r2SCAN, of the electrons alone, at long wavelengths predicts that Na₂O₃S (space group P-3, #147) has a n of 1.563 and a refractive index anisotropy (Δn) of 0.052. Measurements on it find a refractive index of 1.565.
DFT-PBE gives intermetallic Li₂AgPb (space group Fm-3m, #225) a density ρ of 7.36 g cm⁻³, an E_hull (compound itself excluded from the hull) of 17 meV atom⁻¹, an E_coh of 2.43 eV per atom and a density of states at the Fermi level of 0.31 per eV per atom.
r2SCAN, of the electrons alone predicts that BrFSn (space group Cmcm, #63) has a refractive index anisotropy (Δn) of 1.283 and a n of 2.461.
anisotropic Eliashberg theory in PBEsol predicts that Ra2AgAu (space group Amm2) has an anisotropic Eliashberg Tc of 0.0 K.